compound  symmetry  case  theory  remark  result
single Co interstitial in densified amorphous SiO$_2$  -  in the 0 charge state, mean over the most stable site of each cell  DD-PBE0 on r2SCAN geometries  not checked against measurements; the glass is a bond-switching model  solution energy (atomic Co reference) -0.81 eV
wurtzite AlN  P63mc  Ga on Al's site next to S on N's site, charge 0, spin 1/2, about Cs symmetry, nucleus: Al with 4 N at 1.89 to 1.92 Å, 2.64 Å from the atom with the most spin, mean of 2 alike  PBEsol on HSE06 geometries  the sign means little, as η is near 1  e²qQ/h of ²⁷Al -2.00 MHz
solid Os(C17H29)(CO)2H (C17H29 has SMILES CC(C)c1c[c-](C(C)C)c(C(C)C)c1C(C)C)  -  molecular lattice, sp. gr. C2/c, primitive-cell Z = 4, hypothetical packing borrowed from the Ru congener, ordered version of a disordered structure  r2SCAN-D4//rev-vdW-DF2  the same calculation in rev-vdW-DF2 missed its lab check on differences between like compounds  magnitude of the static lattice energy (vibrations neglected) 108.4 kJ mol⁻¹; Δ$_{sub}$H at 298 K 103.7 kJ mol⁻¹; D4 dispersion contribution to the static sublimation energy 72.5 kJ mol⁻¹
K atom inserted into amorphous HfAl$_2$O$_5$  -  q = +1, cell-to-cell mean  HSE06 on r2SCAN geometries  not checked against measurements; a learned potential made the glass; the glass settles at the lowest site, which raises the barrier; a lower path may be missing  energy barrier to migrate 10 Å from the most stable site 3.55 eV
amorphous In-Ga mixed oxide with a molar In-to-Ga ratio of 1:1  -  O atom (bonded to 3 In and 1 Ga at 1.99 to 2.26 Å) (the higher in coupling of 2 such), melt-quench model no. 6, without defects  LAK on r2SCAN geometries  such values missed their lab check; a learned potential made the glass  ¹⁷O quadrupolar coupling constant C_Q 1.33 MHz
3C-SiC  F$\bar{4}$3m  Na on the C site, charge state +2, 1 unpaired electron, off-center Na, free-carrier scattering neglected  r2SCAN + T-matrix and Boltzmann transport  this method missed its lab check on dopants that give free carriers; the defect's scattering is probably a little low; leaves out scattering by the defect's spin or reorientation; rough, as it's largely extrapolated to long waves; rough, as an atom is too loosely held to be harmonic  lattice thermal conductivity κ$_L$ (300 K, 1e21 defects/cm³) 50.7 W m-1 K-1
NiCl$_2$* + Si* → NiCl* + SiCl* on Si-terminated NiSi$_2$(111) with a Si precoverage of 15.6 per nm²  -  1.15 nm² surface supercell  harmonic transition-state theory on rev-vdW-DF2  this method missed its lab check on clean surfaces' barriers; an adsorbed state may be short-lived; the surface itself rearranges; a lower path, on which other bonds change too, may exist; the path may rise further; only an estimate, as no saddle converged  log10 of the site-normalized backward rate constant in s⁻¹ at unit coverages, 300 °C 4.4
Si DB backed by three O atoms near the Si$_{0.5}$Ge$_{0.5}$(001)/SiO$_2$ interface, Si$_{0.5}$Ge$_{0.5}$ strained to Si  -  3.6 Å into the amorphous SiO2 from interface 2, total charge 0, reaction: Si-H + NH3 → Si-NH2 + H2  HSE06 + transition-state theory with a kT/h prefactor  one path at one site in one model; an end point may not be fully relaxed; the reactants have a lower arrangement; not checked against measurements  base-10 logarithm of the zero-point-corrected forward rate in s⁻¹ at 125 °C -2.4; base-10 logarithm of the zero-point-corrected forward rate in s⁻¹ at 400 °C 4.1